DFT results

cesium hydrogen sulfide (CsSH) (No. 87) by r2SCAN → ΔEf -0.94 eV/atom; vs experimental value: CsSH (Pm-3m): formation enthalpy = -263 kJ/mol (298 K)
Ac2I2Te (No. 166) by r2SCAN+rVV10 → ΔEf -1.68 eV/atom
ArOs2O6 (Fd-3m) by r2SCAN+rVV10 → ΔEf -0.89 eV/atom
CuMnSe2 (No. 122) by r2SCAN+rVV10 → ΔEf -0.53 eV/atom
As2Cr2Eu (No. 139) by r2SCAN → ΔEf -0.72 eV/atom
half-Heusler TaFeSb (F-43m) by r2SCAN+rVV10 → ΔEf -0.20 eV/atom
GdNaO6Ti2 (No. 31) by r2SCAN → ΔEf -3.29 eV/atom
silicon(IV) oxide (SiO2) (No. 12), nonmagnetic calculation by r2SCAN+rVV10 → ΔEf -3.02 eV/atom; vs experimental value: SiO2 (alpha quartz, P3121): formation enthalpy = -910.7 kJ/mol (single crystal, 298.15 K)